PBEsol+U+V predicts that cobalt blue (CoAl2O4) (element: Co) has an average Hubbard interaction ⟨U⟩ by the linear-response (LR) method of 7.59 eV, a mean extended Hubbard parameter V for metal–ligand pairs (linear response) of 1.22 eV and a d character of the VBM (PBEsol+U+V) of 15 %.